DFT results

an O vacancy in the near-interface region of amorphous HfO₂ on a single WS₂ layer (a-HfO₂ side, 4.3 Å from interface 2, site with 4 Hf nearest neighbors) was studied in HSE06+D3(BJ) (remark: one site in one model; one charge is only metastable; this method missed its lab check), where its transition level above valence band of monolayer WS2 (+1/0) equals 2.57 eV, its transition level below conduction band of monolayer WS2 (+1/0) equals -0.50 eV, its transition level above valence band of amorphous HfO2 (+1/0) equals 3.89 eV and its transition level below conduction band of amorphous HfO2 (+1/0) equals 1.67 eV.